With ωB97M(2) with measured sublimation enthalpies and rev-vdW-DF2's formation energy of the solid, we obtain for the reaction MoI4(g) + 2 SiH4(g) → MoSi2(s) + 4 H2(g) + 2 I2(g) (remark: the same calculation in ωB97M-V missed its lab check) a ΔH_298K for the reaction of -1.04 eV.
With r2SCAN, we obtain for Si diffusion along the (11-21)[1-100] symmetric tilt grain boundary in hcp Ru (remark: this method missed its lab check) an activation energy Q for diffusion parallel to [1-100], incl. any defect formation of 3.07 eV, an activation energy Q for diffusion parallel to [11-2-6], incl. any defect formation of 3.14 eV, a minimum activation energy over directions, referenced to bulk diffusion of -1.25 eV and a Qgb − Qv + E_seg (minimum over directions, E_seg < 0 for segregation) of -2.00 eV.
With RPBE on rescaled rev-vdW-DF2 geometries, we obtain for S in place of one Mo atom in the top plane of the Mo(111) surface (remark: the same calculation in rev-vdW-DF2 missed its lab check on pure metals) a substitution energy ΔE_sub (S reservoir: H2S gas minus H2, Mo reservoir: solid Mo) of -1.65 eV and a segregation energy relative to the equivalent site 5.2 Å below the surface (negative if this site is favored) of -3.62 eV.
Calculations on the band of the antisymmetric deformation of CH3 bonded to Si (2 modes per cell) at the reacting site after the step SiH3CH3(g) → SiH3* + CH3* (at two bonded surface atoms (bare Si and bare Si)) on otherwise H-terminated Si(110) (lateral cell size 1.3 nm²) with r2SCAN+rVV10 (remark: not checked against measurements; the product may have lower forms) yield an absolute IR intensity A per cell (E-field perpendicular to the surface) of 1.1 km/mol.
With r2SCAN, we obtain for B on C's site next to S on C's site in 4H-SiC (P63mc) (4H polytype, charge -1, on the C site with 4 Si at 1.88 to 1.90 Å and the C site with 4 Si at 1.89 Å, atom: S with 4 Si at 2.14 to 2.46 Å, part of the defect) a QTAIM atomic charge of S in the ground state of -1.55 e.
Calculations on wurtzite ZnO with tin substituted on 4.17% of cation sites and a compensating cation-vacancy concentration of 4.17% of cation sites (zero stress, one Zn44Sn2O48 SQS supercell, best unconstrained minimum-energy path found for switching 48 f.u.) with HSE06 on r2SCAN+rVV10 geometries yield a theoretical electronic band gap (at the transition state) of 2.22 eV.
With r2SCAN+rVV10, we obtain for the reaction Ge-H* + Ti(NMe2)4 → Ge-Ti(NMe2)3* + HNMe2 (ligand exchange on a hydrogen-ended surface) on germanium (100)-(2×1) surface, dimer dangling bonds each saturated by one H (1.28 nm² slab cell) a Ti-Ge internuclear distance across the new bond in the optimized product structure of 2.68 angstrom.
Calculations on a Ga atom (bonded to 4 O; 3.90 Å from the defect) at an O vacancy (charge 0; the missing O was bonded to 2 In and 2 Ga; nearest metals Ga at 1.0 Å, Ga at 2.2 Å, In at 2.2 Å, In at 2.8 Å and Ga at 3.2 Å) in amorphous InGaO_x (In/Ga = 1/5) with r2SCAN (remark: such values missed their lab check; a learned potential made the glass; the sign means little, as η is near 1) yield a ⁷¹Ga quadrupolar coupling constant C_Q of -22.7 MHz and an EFG asymmetry parameter η of 0.92.
Calculations on interstitial iron (Fe_i) in ZB GaAs (charge +1, spin 3/2, about C3v symmetry, nucleus: Ga with 4 As at 2.45 to 2.47 Å, 4.74 Å from the atom with the most spin, mean of 3 alike) with DD-PBE0 on HSE06 geometries (remark: the isotropic part lacks core polarization) yield a gallium-69 contact hyperfine constant of 6.47 MHz and a ⁶⁹Ga anisotropic hyperfine parameter b (A∥ = a + 2b) of 0.55 MHz.
With PBEsol, we obtain for interstitial silver (Ag_i) in rutile SnO2 (in the lowest-energy configuration along its migration path) (remark: not checked against measurements) a lowest principal value of the elastic dipole tensor for q = +1, EF = E_VBM (positive = expansive) of 12.1 eV, an elastic dipole tensor, middle principal component, q = +1, EF at VBM, positive if the defect expands the lattice of 15.7 eV and a P1 in the +1 charge state for EF = Ev (elastic dipole principal values ordered P1 ≥ P2 ≥ P3, positive for dilatation of the crystal) of 15.7 eV.
With r2SCAN ΔSCF on r2SCAN+rVV10 geometries, we obtain for a C atom (bonded to H and 2 C; one of 3 alike) of intact adsorbed pyridine on bare InP(110) surface (at a coverage of 0.68/nm²) (remark: its lab check passed, but had no case like this; less sure, as electrons probably drifted into a level that the hole pulls down) a C 1s core ionization energy (relative to the vacuum level of the surface with no adsorbate, calibrated using one experimental peak) of 290.38 eV.
With ωB97X-D3(BJ), we obtain for the gas-phase reaction Ru(cyclo[CHCHCHCHN])(EtCp) + SiH(OSiH3)3 → RuH(cyclo[CHCHCHCHN]) + Si(OSiH3)3(cyclo[C(CH2CH3)CHCHCHCH]) (second reactant: a molecular model of a hydride; surface modeled: silica) an interatomic distance R(Ru-H) of the newly created bond in the first product of 1.63 angstrom, a MBO of the newly formed Ru–H bond in product 1 of 0.92, a Hirshfeld partial charge on the Ru atom of the first product of 0.33 e, a d(Si–C) of the new bond in the second product of 1.88 angstrom, a MBO(Si–C) for the new bond in the second product of 0.92 and a Hirshfeld charge of the reaction-site Si atom in the second product of 0.55 e.